{"compound": "Pt4ZnNb3", "space_group": "I4/mmm, tetragonal", "method": "RPA@r2SCAN", "energy of mixing from NbPt and ZnPt in the P4/mmm structure [meV/atom]": 143.5}